First-principles data

At the LAK on r²SCAN geometries level, an H atom (neighbours Zn at 1.72 Å (which has 5 O), Ga at 1.95 Å (4 O); nearest O at 2.28 and 2.29 Å) with the most spin in its sphere at interstitial H (charge 0; as H on metal; nearest metals Zn at 1.7 Å, Ga at 1.9 Å, Ga at 2.7 Å, Zn at 2.9 Å and Ga at 2.9 Å) in a-GaZnO (Ga:Zn = 1:2) (remark: a learned potential made the glass; the structure isn't a minimum in HSE06; this form is never the stable one in HSE06) shows a ¹H isotropic hyperfine parameter a of 863 MHz, a ¹H A-tensor principal value (smallest by absolute value) of 859 MHz, a ¹H HFCC (intermediate-magnitude principal component) of 863 MHz and a largest-magnitude eigenvalue of the ¹H hyperfine matrix of 866 MHz. At the r²SCAN level, Cl added to a threefold-coordinated C atom (bonded to three Si) near the interface of SiO<sub>2</sub> with the polar surfaces of 4H-SiC (1.0 Å into the 4H-SiC from interface 2, the C face, (000-1), of 4H-SiC against SiO2) (remark: one site in one model; shallow levels aren't counted; a lower structure may be missing) shows an equilibrium defect charge for any Fermi-level position in the band gap of 4H-SiC of 0.00 e.